Calculated properties

| compound | space group | system | functional | remark | result |
|---|---|---|---|---|---|
| ZnInGaO4 | R3m | vacancy on O's site, ordered model, (1 Ga + 3 In)-coordinated O site, neutral | PBEsol (partly with r2SCAN force constants) + T-matrix | not checked against measurements; the real, disordered material conducts heat much less well; a lower structure may have been missed; this charge state may not be the stable one | phonon-scattering resonance frequency f_res 2.0 THz |
| bare Ir(111) | - | Zn atom (in C2H5Zn; bonded to C, and to 3 Ir of the surface) of reacted ZnEt2 (split into C2H5Zn (on Ir) and C2H5 (on Ir)), coverage 0.98 per nm² | r2SCAN+rVV10 | other products may be lower | Zn–C bond length 1.95 Å; length of the shortest bond from zinc to surface iridium 2.58 Å; d_max(Zn–Ir_surf) 2.64 Å; height relative to the topmost heavy atom of the surface before adsorption 2.1 Å |
| substitutional Cl on the Si site at the Si-terminated CoSi2(111)/Ti(0001) coincidence interface | - | substituting for Si 0.3 Å from the interface plane, towards the Ti, one solute atom per 0.86 nm², matched at 7:12 surface cells, rotated by 10.9°, Ti strained by -2.2% and -2.2% | r2SCAN | not checked against measurements; an idealized interface, with no sites tried inside the Ti; the partner has distorted; the host has moments that may be an artifact; the interface was relaxed in a higher electronic state; the solute relaxes over 1 Å off that site | impurity segregation energy with respect to a substitutional lattice site in bulk CoSi2 (negative if bound) -2.30 eV |
| clean anatase TiO2(101) surface | - | ordered monolayer of the carboxylic acid C7H6O2 (R-COOH → RCOO* + H*, R = phenyl, H* on a surface anion), grafting density 2.58 molecules/nm², 1 per simulation cell | rev-vdW-DF2 | not checked against measurements | reaction energy per molecule relative to the uncoated surface and gas-phase molecules (negative = favorable) -1.51 eV; reaction energy per unit area relative to the uncoated surface and gas-phase molecules (negative = favorable) -3.9 eV/nm² |
| gaseous SiH3Br | - | name: bromosilane | ωB97M-V//ωB97X-D3(BJ) | the ion is at best metastable | Si 3p contribution to the orbital occupied by the extra electron at the optimized anion geometry 51 %; Br 4p contribution to the orbital occupied by the extra electron at the optimized anion geometry 24 %; Si 3s contribution to the orbital occupied by the extra electron at the optimized anion geometry 14 %; H 1s contribution to the orbital occupied by the extra electron at the optimized anion geometry 8 %; RMS radius of the excess-electron orbital in the relaxed anion 2.1 Å |
| monoclinic HfO2(001) hydroxylated to 7.6 bridged OH groups/nm² | - | Si atom (in C3H9Si; bonded to 3 C, and to O of the surface) of the adsorbed product of the step O-H* + SiMe3(NMe2) → O-SiMe3* + HNMe2, areal coverage of 0.95 per square nanometer | r2SCAN ΔSCF on r2SCAN+rVV10 geometries | not checked against measurements; the product may have lower forms | Si 2p3/2 XPS chemical shift vs. Si bonded to N and 3 C in gas-phase DMATMS -0.26 eV; initial-state part of the Si 2p3/2 shift (relative to Si bonded to N and 3 C in gaseous SiMe3(NMe2)) 0.66 eV; final-state (screening) part of the Si 2p3/2 shift (relative to Si bonded to N and 3 C in gaseous SiMe3(NMe2)) -0.92 eV |
| Si0.5Ge0.5(100), with OH on each dimer's Si and H on its Ge, on alternate sides of the row | - | recoil ejection of OH from the surface, outward momentum normal to the surface imparted to the entire OH moiety, attached via 1 O–Si bond with its O lying 0.57 Å beneath the topmost atom, 1.22 nm² simulation cell, 0 K | r2SCAN molecular dynamics | not checked against measurements; the threshold for a recoil of one of its atoms alone could be quite different | recoil energy at the ejection threshold 5.67 eV; threshold recoil energy divided by the unrelaxed removal energy 1.20 |
| amorphous Ta2O5 | - | reaction Ta-O + HF → Ta-F + H-O of one molecule with one Ta-O bond, at one 1.84 Å bond picked as typical, with the attacked Ta bonded to 6 O, and the leaving O to 2 Ta at an angle of 145° to the bond | r2SCAN+rVV10 | a learned potential made the glass | computed gamma-point energy gap of the simulation cell before exposure to the molecule 3.69 eV; computed zone-center band gap of the supercell with the intact molecule next to the reaction site 3.69 eV |